Simulation summary

With r2SCAN, we obtain for SrTiGeO5 (space group C2/c) an elastic constant C44 of 24.3 GPa, an elastic constant C55 of 88.7 GPa, an elastic constant C66 of 57.3 GPa, an elastic constant C15 of 51.3 GPa, an elastic constant C25 of 7.5 GPa and an elastic constant C35 of -19.0 GPa. With r2SCAN, we obtain for V2AlN (space group P63/mmc, #194) a reflectivity at 450 nm of 50 %, a reflectivity at 550 nm of 47 %, a reflectivity at 633 nm of 50 % and a reflectivity at 650 nm of 51 %. Calculations on In5As3S3 (space group Pmm2, #25) with r2SCAN+rVV10 yield an average QTAIM atomic volume of In of 21.6 Å^3, an average QTAIM atomic volume of As of 32.0 Å^3 and an average QTAIM atomic volume of S of 34.5 Å^3. With r2SCAN, we obtain for CaLaRu2Sn2 (space group P4mm, #99) an average QTAIM atomic volume of Ca of 15.4 Å^3, an average QTAIM atomic volume of La of 25.3 Å^3, an average QTAIM atomic volume of Ru of 21.6 Å^3 and an average QTAIM atomic volume of Sn of 31.7 Å^3.